DFT results

Task: estimate the transition-state theory on optB88-vdW//r2SCAN+rVV10 result for the reaction O-H* + Ru(cymene)(chd) → O-Ru(chd)(cymene·H)* (Ru(cymene)(chd) = (1,3-cyclohexadiene)(p-cymene)ruthenium) at a full inhibitor layer of (dimethylamino)trimethylsilane (bound by SiMe3(NMe2) + H* → SiC3H9* + C2H7N; 0.7 per nm²) on methylated amorphous SiO2 (a model of SiOCH), with 2.8 Si-CH3 and 1.4 OH per nm² (1.45 nm² cell, gas at 10 Pa) (remark: not checked against measurements; an unconfirmed saddle; one patch of a glass that a learned potential made; the slab may have a lower form; with estimated vibrations).
Answer: common logarithm of the forward reaction rate coefficient (per second, from the adsorbed state) at 250 °C -7.8